Q: What does r2SCAN+rVV10 give for the band of the bend of OH bonded to Si (mixed with the Si-O stretch of OH bonded to Si; motion of the slab's own bonds; 2 modes per cell) at the reacting site after the step O-Mo(NMe2)3* → O-MoH(NMe2)2* + MeN=CH2 (earlier: Mo(NMe2)4 binds at O-H and loses NMe2 as HNMe2) on α-cristobalite SiO2(101) surface with 4.9 single silanol groups per nm² (1.6 nm² cell) (remark: such values missed their lab check in r2SCAN+rVV10; the product may have lower forms)?
A: The ω_harm (lowest mode of the band) is 999 cm^-1 and the upper end of the band's harmonic frequency range is 1010 cm^-1.